Within LDA, the (100) surface of Ta3Al2 [P4/mbm] (13.8 Å film) is found to have a density of states within about 0.2 eV of the Fermi level of 0.619 states/eV per atom.

Within GW (G0W0@r²SCAN), the (010) surface of SrCa₅O₆ [No. 12] (10.3 Å thick film) is found to have a calculated smallest direct gap of 3.828 eV.

Within HSE06, neutral antisite copper on the rhodium sublattice in RhPdCuAl [No. 216] (supercell size: 32 atoms) is found to have a density of states within about 0.4 eV of the Fermi level of 0.169 states/eV per atom.

La₂Au₄Ga₃Si [No. 115] was studied in HSE06, where its density of states within about 0.4 eV of the Fermi level equals 0.404 states/eV per atom.

The (110) surface of triclinic CuWO4 [P-1] (3.4 Å film) was studied in r²SCAN (remark: not the ground state), where its ionization energy equals 7.43 eV.

A neutral Sc-on-Au antisite in YScAuAg [F-43m] (32-atom cell, from the pure elements) was studied in HSE06 (remark: doubtful: it includes the strain energy of another functional's geometry), where its formation energy equals 2.49 eV.

ordered InSe₀.₇₅S₀.₂₅ [No. 1] was studied in r²SCAN+D3(BJ), where its calculated band gap equals 1.41 eV.

Within r²SCAN, the (010) surface of avogadrite (KBF4) [Pnma] (8.2 Å film) is found to have a calculated band gap of 8.39 eV.